DFT results

Within ωB97M-V//r2SCAN+rVV10 with a CCSD(T) cluster correction, the etch step (*Ge)Ge(OH)3 + H2O(g) → *GeH + Ge(OH)4(g) (H2O breaking the last Ge-Ge back bond; once the site has reacted with 2 H2O) on Si0.5Ge0.5(100)-(2×1), with one H on each dimer atom (1.22 nm² cell) (remark: not checked against measurements; one random arrangement of the alloy) is found to have a ΔE$_{ads}$ before reaction (negative if bound) of -0.43 eV, an overall reaction energy, separated reactants to separated products of 0.22 eV, a final-state energy before desorption, relative to the separated reactants of -0.30 eV and a desorption energy of the volatile product of 0.52 eV.
Within r2SCAN+rVV10, the reaction N-H* + MoCl5 → N-MoCl4* + HCl (first ligand exchange) on β-Si3N4(0001) with 6.0 NH2 and 6.0 NH per nm² (1.50 nm² cell) (remark: not checked against measurements) is found to have an adsorption energy of the reactant before it reacts (negative values mean binding) of -1.50 eV and a product-complex energy relative to the separated reactants (products adsorbed, not yet desorbed) of -1.10 eV.
The etch step (*Si)Ge(OH)3 + H2O(g) → *SiH + Ge(OH)4(g) (H2O breaking the last Ge-Si back bond) on Si(111) with a full layer of H, one on each top Si atom (periodic surface cell, 1.15 nm² in area) was studied in rev-vdW-DF2//r2SCAN+rVV10 (remark: not checked against measurements), where its ΔE$_{ads}$ before reaction (negative if bound) equals -0.45 eV, its overall reaction energy, separated reactants to separated products equals 0.33 eV, its final-state energy before desorption, relative to the separated reactants equals 0.09 eV and its desorption energy of the volatile product equals 0.24 eV.
Within HSE06-D3(BJ)//r2SCAN+rVV10 with a ωB97M-V cluster correction, the etch step (*O)3SiH + H2O(g) → (*O)3Si(OH) + H2(g) (H2O replacing H) on (101)-oriented α-cristobalite SiO$_2$ with 4.9 single surface silanol groups per square nanometer (simulation box with 1.63 nm² in-plane area) (remark: not checked against measurements) is found to have a ΔE$_{ads}$ prior to reaction (< 0 when bound) of -0.71 eV, an overall reaction energy (isolated reactants to isolated products) of -1.09 eV, an adsorbed product complex energy with respect to the isolated reactants of -1.16 eV and a desorption energy E$_{des}$ of the volatile product of 0.08 eV.
The reaction Ge2H6(g) → GeH3* + GeH3* (dissociative adsorption) at the two atoms of one dimer (bare Si and bare Si) on Si$_{0.75}$Ge$_{0.25}$(001)-(2×1) with H background coverage around the reaction site, fully strained to Si (−1.0%) (slab model with a 2.36 nm² lateral cell) was studied in ωB97M-V//r2SCAN+rVV10 (remark: not checked against measurements; one random arrangement of the alloy), where its adsorption energy of the reactant before it reacts (negative values mean binding) equals -0.64 eV and its energy of the product relative to the separated reactants equals -2.78 eV.
Within HSE06-D3(BJ)//r2SCAN+rVV10, the reaction O-H* + HfCl4 → O-HfCl3* + HCl (first ligand exchange) on 4H-SiC(0001), with one OH on each top Si atom (slab model with a 0.98 nm² lateral cell) (remark: not checked against measurements; on the hexagonally stacked one of this polytype's two terraces) is found to have an adsorption energy of the reactant before it reacts (negative values mean binding) of -1.27 eV, a reaction energy ΔE, separated reactants → separated products of -1.19 eV, a product-complex energy relative to the separated reactants (products adsorbed, not yet desorbed) of -1.58 eV and a desorption energy of the gas-phase product of 0.39 eV.
The etch step *HfF + HF(g) → *HfF-F + H (on 1 O) (HF splitting its H-F bond; once the site has reacted with 1 HF) on bare amorphous HfO2 (1.19 nm² cell) was studied in ωB97M-V//r2SCAN+rVV10 (remark: not checked against measurements; one patch of a glass that a learned potential made), where its ΔE$_{ads}$ before reaction (negative if bound) equals -0.57 eV and its E(product) − E(separated reactants) equals -0.53 eV.
The reaction NH2N(CH3)2(g) → NH2* + N(CH3)2* (dissociative adsorption; NH2 goes to the N atom and N(CH3)2 to the Ga atom) at two top atoms that surface each other across a trough (bare Ga and bare N) on clean GaN(10-10) (1.32 nm² cell) was studied in r2SCAN+rVV10 (remark: not checked against measurements), where its adsorption energy of the reactant before it reacts (negative values mean binding) equals -2.32 eV and its energy of the product relative to the separated reactants equals -1.59 eV.
Within rev-vdW-DF2//r2SCAN+rVV10, the etch step (*NH)2(*O)Si(OH) + HF(g) → (*NH)2(*O)SiF + H2O(g) (HF replacing OH) on amorphous Si2N2O with 1.7 NH2, 3.4 OH and 3.4 NH per nm² (at the Si that starts bonded to O at 1.62, O at 1.66, N at 1.70 and N at 1.73 Å, whose 1.62 Å bond breaks, 1.18 nm² cell) (remark: not checked against measurements; one patch of a glass that a learned potential made; one site of one small amorphous model; the surface is metastable, as it has a lower form) is found to have a ΔE$_{ads}$ prior to reaction (< 0 when bound) of -0.61 eV.
The etch step *NH + HCl(g) → Cl (on 1 Ta) + *NH-H (HCl splitting its H-Cl bond; once the site has reacted with 1 HCl) on bare cubic TaN(100), distorted (1.54 nm² cell) was studied in RPBE//r2SCAN+rVV10 (remark: not checked against measurements; its electronic state is in doubt; the ideal slab's distortion is peculiar to this cell), where its ΔE$_{ads}$ before reaction (negative if bound) equals 0.18 eV and its E(product) − E(separated reactants) equals -1.72 eV.
Within r2SCAN+rVV10, the reaction aniline → NHPh* + H* (dissociative adsorption) on clean (0001) surface of Ru (slab model with a 1.01 nm² lateral cell) (remark: not checked against measurements) is found to have an adsorption energy of the reactant before it reacts (negative values mean binding) of -3.48 eV, an energy of the product relative to the separated reactants of -3.20 eV and an E(product, best site found) − E(separated reactants) of -3.53 eV.
Within RPBE//r2SCAN+rVV10, the reaction O-InMe(dmp)* + H2O → O-In(OH)(dmp)* + CH4 (co-reactant's ligand exchange; following O-H* + InMe2(dmp) → O-InMe(dmp)* + CH4; the grafted In is bonded to two O of the surface; dmp = 3-dimethylaminopropyl) on amorphous InGaZnO4 with 6.9 OH per nm² (1.16 nm² cell) (remark: not checked against measurements; one patch of a glass that a learned potential made) is found to have a ΔE$_{ads}$ of the pre-reaction complex (negative when bound) of -0.20 eV, an overall reaction energy ΔE (isolated reactants → isolated products) of -0.75 eV, a final-state energy with the by-product desorbed, referenced to the isolated reactants (best site found) of -0.96 eV, a reaction energy ΔE from non-interacting reactants to adsorbed products, desorption not included of -0.67 eV and an E$_{des}$ of the gas-phase product of -0.08 eV.
Within HSE06-D3(BJ)//r2SCAN+rVV10, the ligand transfer F* + SiCl3(CH3) → Cl* + SiFCl2(CH3), which hands Cl to a top Al atom (originally bonded to 6 F) on 6-coordinate surface site on α-AlF$_3$(01$\bar{1}$2) (periodic surface cell, 1.92 nm² in area) (remark: not checked against measurements) is found to have a ΔE$_{ads}$ before reaction (negative if bound) of -0.80 eV, an overall reaction energy, separated reactants to separated products of -0.17 eV, a final-state energy before desorption, relative to the separated reactants of -1.37 eV and a desorption energy of the volatile product of 1.21 eV.
The ligand transfer O* + Htfac → O-H* + tfac* (tfac = trifluoroacetylacetonate), which hands tfac to a top Zn atom (originally bonded to 3 O) on bare wurtzite ZnO(10-10) (1.34 nm² cell) was studied in r2SCAN+rVV10 (remark: not checked against measurements), where its ΔE$_{ads}$ before reaction (negative if bound) equals -1.47 eV, its E(product) − E(separated reactants) equals -2.16 eV and its reaction energy (from the separated reactants to the product, in the surface's lowest form found) equals -2.49 eV.
The etch step (*Ge)2(*GeH)GeF + HCl(g) → (*Ge)(*GeH)GeClF + *GeH (HCl breaking the Ge-Ge back bond) on Ge(100)(2×1) with two H atoms per dimer (one on each Ge) (simulation box with 1.28 nm² in-plane area) was studied in HSE06-D3(BJ)//r2SCAN+rVV10 with a ωB97M-V cluster correction (remark: not checked against measurements), where its ΔE$_{ads}$ prior to reaction (< 0 when bound) equals -0.41 eV and its E(product) − E(separated reactants) equals -0.10 eV.
The etch step *Zr + *OH + HBr(g) → *Zr-Br + H2O(g) (HBr turning OH into H2O) on hydroxylated monoclinic ZrO2(001), with 7.5 bridging OH per nm² (simulation box with 1.07 nm² in-plane area) was studied in rev-vdW-DF2//r2SCAN+rVV10 (remark: not checked against measurements), where its ΔE$_{ads}$ prior to reaction (< 0 when bound) equals -0.37 eV, its overall reaction energy (isolated reactants to isolated products) equals 0.13 eV, its ΔE on going from isolated reactants to isolated products at the preferred site among those tested equals 0.05 eV, its adsorbed product complex energy with respect to the isolated reactants equals -0.97 eV and its desorption energy E$_{des}$ of the volatile product equals 1.10 eV.